[r²SCAN] AlIn3P3As (space group Amm2): mass per unit volume = 4.481 g cm⁻³, mean NN distance = 2.472 Å, lattice parameter a = 4.138 Å, length of lattice vector b = 8.256 Å, lattice parameter c = 11.70 Å, average distance from the Al site to its 4 nearest neighbors = 2.442 Å
[r²SCAN] Al4AgNi (space group P4/mmm): mass per unit volume = 4.546 g cm⁻³, mean NN distance = 2.467 Å, lattice parameter a = 4.050 Å, lattice parameter c = 6.112 Å, average distance from the Al site to its 9 nearest neighbors = 2.701 Å
[r²SCAN] ThCd2S4 (space group Cmmm): mass per unit volume = 5.686 g cm⁻³, mean NN distance = 2.770 Å, lattice parameter a = 7.597 Å, length of lattice vector b = 11.05 Å, lattice parameter c = 4.072 Å, average distance from the Cd site to its 6 nearest neighbors = 2.777 Å
[r²SCAN] Sc4Si3 (space group I-43d): mass per unit volume = 3.194 g cm⁻³, mean NN distance = 2.712 Å, lattice parameter a = 8.189 Å, avg. distance from Si to its 4 NNs = 2.712 Å
[r²SCAN] PtRb2F4Cl2 (space group I4/mmm): mass per unit volume = 4.603 g cm⁻³, mean NN distance = 2.303 Å, lattice parameter a = 6.714 Å, average distance from the Rb site to its 12 nearest neighbors = 3.233 Å
[HSE06] CaB2TiO6 (space group R-3c): mass per unit volume = 3.238 g cm⁻³, mean NN distance = 1.533 Å, lattice parameter a = 4.791 Å, lattice parameter c = 31.82 Å, average distance from the Ti site to its 6 nearest neighbors = 1.953 Å
[HSE06+D3] Y2H2Te3Se (space group Pm): mass per unit volume = 4.599 g cm⁻³, mean NN distance = 2.291 Å, lattice parameter a = 5.875 Å, length of lattice vector b = 4.325 Å, lattice parameter c = 9.120 Å, β (conventional cell) = 91.17 deg
[r²SCAN] CaBeSi (space group F-43m): mass per unit volume = 2.068 g cm⁻³, mean NN distance = 2.720 Å, lattice parameter a = 6.282 Å, average distance from the Be site to its 4 nearest neighbors = 2.720 Å
[r²SCAN] Al6AgCuTa4 (space group C2/m): mass per unit volume = 9.227 g cm⁻³, mean NN distance = 2.758 Å, lattice parameter a = 7.841 Å, length of lattice vector b = 7.849 Å, lattice parameter c = 6.484 Å, β (conventional cell) = 107.6 deg
[r²SCAN] VTi3C2N2 (space group Cmmm): mass per unit volume = 5.395 g cm⁻³, mean NN distance = 2.105 Å, lattice parameter a = 5.972 Å, length of lattice vector b = 8.514 Å, lattice parameter c = 2.986 Å, average distance from the V site to its 6 nearest neighbors = 2.101 Å
[r²SCAN] lanthanum ditelluride (space group C2/m): mass per unit volume = 5.832 g cm⁻³, mean NN distance = 3.122 Å, lattice parameter a = 9.143 Å, length of lattice vector b = 5.805 Å, lattice parameter c = 8.597 Å, β (conventional cell) = 100.4 deg [lab value: LaTe2 (Fe2As structure, P4/nmm): density = 6.82 g/cm³]
[r²SCAN] SnP2 (space group Pa-3): mass per unit volume = 4.745 g cm⁻³, mean NN distance = 2.323 Å, lattice parameter a = 6.324 Å, avg. NN distance (P) = 2.140 Å
[r²SCAN] barium pyroarsenate (space group Imma): mass per unit volume = 6.174 g cm⁻³, mean NN distance = 1.959 Å, lattice parameter a = 7.427 Å, length of lattice vector b = 10.13 Å, lattice parameter c = 7.668 Å, avg. distance from As to its 6 NNs = 1.910 Å
[r²SCAN] SnSrS2 (space group R-3m): mass per unit volume = 4.234 g cm⁻³, mean NN distance = 2.975 Å, lattice parameter a = 4.215 Å, lattice parameter c = 20.68 Å, average distance from the Sn site to its 6 nearest neighbors = 2.968 Å
[r²SCAN] Ti2Mg (space group Cmcm): mass per unit volume = 3.608 g cm⁻³, mean NN distance = 2.863 Å, lattice parameter a = 2.961 Å, length of lattice vector b = 15.18 Å, lattice parameter c = 4.917 Å, average distance from the Mg site to its 12 nearest neighbors = 2.972 Å
[HSE06] Cd3HgSe4 (space group P-43m): mass per unit volume = 6.088 g cm⁻³, mean NN distance = 2.662 Å, lattice parameter a = 6.152 Å, average distance from the Cd site to its 4 nearest neighbors = 2.660 Å
[r²SCAN] NiCuSrP2 (space group I-4m2): mass per unit volume = 5.703 g cm⁻³, mean NN distance = 2.502 Å, lattice parameter a = 4.043 Å, lattice parameter c = 9.685 Å, average distance from the Sr site to its 16 nearest neighbors = 3.131 Å
[r²SCAN] PtCaTe (space group I41md): mass per unit volume = 8.040 g cm⁻³, mean NN distance = 2.808 Å, lattice parameter a = 4.312 Å, average distance from the Ca site to its 12 nearest neighbors = 3.371 Å
[r²SCAN] TlRb2CsCl4 (space group P2/m): mass per unit volume = 3.640 g cm⁻³, mean NN distance = 3.296 Å, lattice parameter a = 8.153 Å, length of lattice vector b = 4.711 Å, lattice parameter c = 8.182 Å, β (conventional cell) = 109.4 deg
[r²SCAN+D3(BJ)] Al2MgSe4 (space group I-42m): mass per unit volume = 3.788 g cm⁻³, mean NN distance = 2.423 Å, lattice parameter a = 5.430 Å, lattice parameter c = 11.72 Å, shortest Al nearest-neighbor distance = 2.402 Å
[r²SCAN] calcium fluoride (space group Fm-3m), +2% [110] uniaxial strain: mass per unit volume = 3.197 g cm⁻³, mean NN distance = 2.345 Å, shortest Ca–X distance (X in the first shell) = 2.345 Å, d_max from Ca to its first coordination shell = 2.379 Å, avg. transverse strain ε_T = -0.590 % [lab value: unstrained CaF2 (Fm-3m): density = 3.18 g/cm³ (natural)]
[r²SCAN] CsH2SI (space group Pmma): mass per unit volume = 2.766 g cm⁻³, mean NN distance = 2.111 Å, lattice parameter a = 10.65 Å, length of lattice vector b = 5.568 Å, lattice parameter c = 5.948 Å, average distance from the Cs site to its 10 nearest neighbors = 3.778 Å
[r²SCAN] ruthenium monoboride (space group I41md): mass per unit volume = 9.177 g cm⁻³, mean NN distance = 2.168 Å, lattice parameter a = 2.835 Å, lattice parameter c = 10.08 Å, shortest Ru nearest-neighbor distance = 2.168 Å
[r²SCAN] Al3Ga5P8 (space group P3m1): mass per unit volume = 3.449 g cm⁻³, mean NN distance = 2.363 Å, lattice parameter a = 3.852 Å, lattice parameter c = 25.38 Å, average distance from the P site to its 4 nearest neighbors = 2.366 Å
[r²SCAN] Sc4PbGe3 (space group Cm): mass per unit volume = 6.085 g cm⁻³, mean NN distance = 2.757 Å, lattice parameter a = 8.174 Å, length of lattice vector b = 7.807 Å, lattice parameter c = 5.566 Å, β (conventional cell) = 111.6 deg
[r²SCAN] KIn2Cu3P2 (space group R-3m): mass per unit volume = 5.313 g cm⁻³, mean NN distance = 2.572 Å, lattice parameter a = 5.582 Å, lattice parameter c = 18.11 Å, average distance from the In site to its 14 nearest neighbors = 3.241 Å
[r²SCAN] CuHg2InSe4 (space group I-42m): mass per unit volume = 6.894 g cm⁻³, mean NN distance = 2.510 Å, lattice parameter a = 5.957 Å, lattice parameter c = 12.16 Å, average distance from the In site to its 4 nearest neighbors = 2.627 Å
[r²SCAN] strontium orthostannate (space group P21/m): mass per unit volume = 4.758 g cm⁻³, mean NN distance = 2.093 Å, lattice parameter a = 6.136 Å, length of lattice vector b = 6.213 Å, lattice parameter c = 6.932 Å, β (conventional cell) = 109.0 deg
[r²SCAN] trinickel aluminide (space group Fm-3m): mass per unit volume = 7.664 g cm⁻³, mean NN distance = 2.427 Å, lattice parameter a = 5.604 Å, average distance from the Ni site to its 8 nearest neighbors = 2.427 Å [lab value: Ni3Al (Pm-3m): density = 7.5 g/cm³]
[r²SCAN] AlGaCu2 (space group C2/m): mass per unit volume = 6.952 g cm⁻³, mean NN distance = 2.571 Å, lattice parameter a = 8.334 Å, length of lattice vector b = 2.767 Å, lattice parameter c = 4.725 Å, β (conventional cell) = 101.0 deg
[r²SCAN] IrNaK2H6 (space group Fm-3m), +0.8% (110) biaxial strain: mass per unit volume = 3.809 g cm⁻³, mean NN distance = 1.981 Å, shortest Ir–X distance (X in the first shell) = 1.683 Å, d_max from Ir to its first coordination shell = 1.684 Å, perpendicular strain ε_⊥ along the (110) normal = -0.401 %
[r²SCAN] ZnRhLa2C (space group P4/mmm): mass per unit volume = 6.841 g cm⁻³, mean NN distance = 2.507 Å, lattice parameter a = 5.361 Å, lattice parameter c = 3.869 Å, average distance from the Zn site to its 8 nearest neighbors = 3.306 Å